Calculations on TiIr (Pm-3m) with GGA-PBEsol yield a reflectance at 589 nm of 43.76 %, an extinction coefficient k at 589 nm of 2.161 and a 193 nm refractive index of 1.098. Calculations on Hf3TiBi2As2 (P-3m1) (P-3m1 order with 0% unlike pairs) with HSE06 hybrid DFT (remark: doubtful: it includes the strain energy of another functional's geometry) yield an energy per atom referenced to the P3m1 atomic arrangement of 3.349 meV per atom. Calculations on PtNiAl2 (Fm-3m) with r2SCAN meta-GGA yield an elastic modulus C44 of 107.3 GPa and a ν_H of 0.375. Calculations on NaNbO3 (Pm-3m) (at 2 GPa) with GGA-PBEsol (remark: doubtful) yield an electron band mass of 0.38 m_0. Calculations on Zr4Pd4Cu4Ga2AlIn (I-42m) with r2SCAN meta-GGA yield a cell volume per atom of 16 A^3/atom. Calculations on alpha-CO (-3.6% uniaxial strain along [001]) with DD-RSH-CAM yield a median photon energy of the optical transitions of 18.73 eV. With HISS, we obtain for Mn2Hf2CSi2 (I4/mmm) (spins ferromagnetic) a calculated E_gap of 0.0 eV. With r2SCAN+D3(BJ), we obtain for Ni2Se3S (C2/m) (+0.75% biaxial strain in the (010) plane) a D(E) averaged from about 0.4 eV below to about 0.4 eV above E_F of 0.446 states/eV per atom, an E_strained − E_unstrained of 0.675 meV per atom and an average in-plane stress (tensile positive) of 0.958 GPa.